Computed values

rev-vdW-DF2 on r2SCAN+rVV10 geometries predicts that the reaction As-As + HCl → As-Cl + H-As of one molecule with one As-As bond in glassy As2Se3 (at one 2.55 Å bond picked for a low transition state, with the attacked As bonded to 2 Se and 1 As, and the leaving As to 1 Se and 2 As at angles of 85° and 101° to the bond) (remark: barely checked against measurements; a learned potential made the glass; probably about 0.2 eV too low, to judge by coupled cluster on molecules; the highest of 2 saddles; a higher saddle may lie on the way) has a transition-state energy relative to the gas-phase molecule and pristine glass of 0.40 eV and an activation energy relative to the molecule's lowest-energy state next to the bond of 0.88 eV.
HSE06 ΔSCF on r2SCAN+rVV10 geometries gives a Si atom (in Cl3Si; bonded to 3 Cl, and to O of the surface) of reacted SiCl4 (split into Cl3Si (on Cu and O) and Cl (on Cu)) on clean (111) surface of Cu2O (coverage 0.81 per nm²) (remark: its lab check passed, but had no case like this; another termination may be more stable; the surface is metastable, as it has a lower form; includes a rearrangement of the slab; other products may be lower; less sure, as electrons probably drifted into a level that the hole pulls down) a Si 2p3/2 core ionization energy (relative to the vacuum level of the surface with no adsorbate, calibrated using one experimental peak) of 108.86 eV.
ωB97X-D3(BJ) gives the gas-phase ligand exchange Ru(C2H5)Cp(CO)2 + SiH2I2 → RuCpI(CO)2 + SiH2ICH2CH3 a transition-state entropy at 298 K and 1 bar relative to the separated reactants, singlet path of -198.1 J/(mol K) and a zero-point contribution to the transition-state enthalpy relative to the separated reactants, singlet path of 1.1 kJ/mol.
TASK gives C-on-Ga substitution close to the Al2O3/GaN(0001) heterointerface (3.3 Å into the GaN from interface 1, the Ga face, (0001), of GaN against Al2O3) (remark: one site in one model; a metastable level in HSE06; includes a wider rearrangement of the stack; involves a charge at which the stack's own anions bond to each other; an unsure charge correction; the same calculation in HSE06 missed its lab check) a (+3/+2) charge transition level above the VBM of GaN of 1.50 eV.
RPBE//r2SCAN+rVV10 predicts that the reaction O-H* + O-GeF3* → (O)2GeF2* + HF (later ligand exchange; following O-H* + GeF4 → O-GeF3* + HF; the grafted Ge is bonded to one O and one OH of the surface) on amorphous SiO2 with a surface OH concentration of 4.1 per nm² (1.45 nm² cell) (remark: not checked against measurements; one patch of a glass that a learned potential made) has a reaction energy with products at infinite separation of 0.28 eV, a reaction energy, final state = products on the surface before desorption of 0.36 eV and an E_des (product) of -0.08 eV.
r2SCAN+rVV10 gives a 5-atom Nb cluster on TiN(111) capped by 1 ML O occupying the N sites of the following layer (lowest flat-lying form) (remark: an idealized termination; the flat form isn't level) a shortest Nb-Nb bond length in the cluster of 2.29 Å, a shortest bond length to surface O of 1.97 Å, a cluster charge by Bader (QTAIM) partitioning of 3.54 e, a Hirshfeld-partitioned net spin moment on the supported cluster of 0.0 μ_B and an adhesion energy relative to the free cluster frozen in its supported geometry (positive = bound) of 10.32 eV.
RPBE on r2SCAN geometries gives a Pt interstitial in IrO2 (space group P4_2/mnm) (remark: not checked against measurements) a Pt defect formation energy (reference: elemental bulk Pt) of 6.21 eV.
rev-vdW-DF2 gives the reaction Co(EtCp)2* → Co(cyclo[C(CHCH3)CHCHCHCH])(EtCp)* + H* on Si-terminated CoSi2(111) precovered with 4.0 CH3 per nm² (1.49 nm² cell) (remark: this method missed its lab check on clean surfaces' barriers) a transition-state destabilisation relative to the clean surface, both energies referenced to the gas (positive = less stable) of 0.42 eV.
rev-vdW-DF2 predicts that the SiH2Cl2* → SiH2Cl* + Cl* elementary reaction on Si-terminated NbSi2 ((10-12) facet) with an Cl precoverage of 9.1 per nm² (1.53 nm² cell) (remark: this method missed its lab check on clean surfaces' barriers; the surface itself rearranges; the layer rearranges into a lower form than its reference; an adsorbed state may be short-lived; it may split as it lands; the layer has a lower arrangement that the search missed; counts from the reactant's rearranged layer; the top may be too high, as its layer is in a higher form than the reactant's; the search may have missed a lower arrangement of the layer; may include a further rebuilding of the surface; only an estimate, as no saddle converged) has an ETS − EIS, with the adsorbed reactant as initial state of 1.76 eV.
r2SCAN with half a core hole predicts that an O atom (neighbours Ga at 1.88 Å (which has 4 O), Zn at 1.94 Å (4 O), Zn at 2.03 Å (5 O), In at 2.26 Å (5 O)) in amorphous In-Ga-Zn oxide (In:Ga:Zn = 1:1:2) (defect-free, quenched sample 6, 1 eV broadening, energy scale calibrated to ZnO's measured peak) (remark: not checked against measurements; a learned potential made the glass) has a cross section at the 1st of 4 maxima in the O K-edge NEXAFS spectrum of 1.03 Mb, an O K-edge absorption cross section at the 2nd of 4 peaks of 0.97 Mb, an O K-edge XAS peak height (absolute cross section, 3rd of 4 peaks) of 1.05 Mb and a σ_peak (O K-edge, peak 4 of 4) of 0.74 Mb.
PBEsol gives the band of the Ti-O stretch of OH bonded to Ga and Ti (mixed with the Ga-O stretch of O bonded to Ga and Ti; one mode per cell) at the reacting site after the step O-H* + TiCl4 → O-TiCl3* + HCl on amorphous InGaZnO4 surface with 6.9 OH groups per nm² (1.2 nm² cell) (remark: such values missed their lab check in r2SCAN+rVV10; one small patch, and a learned potential made the glass; the product may have lower forms) an ω_harm of 488 cm-1.
r2SCAN predicts that Ta substituted at the Zr position in non-crystalline Ni50Zr50 (mean over sites) (remark: this method missed its lab check; a learned potential made the glass; only 1 site gave a value; sites were chosen for an easy hop of the host's atom) has a vacancy-assisted diffusion activation energy measured from the Zr self-diffusion value (difference of migration barriers, less the binding to the vacancy) of 0.58 eV.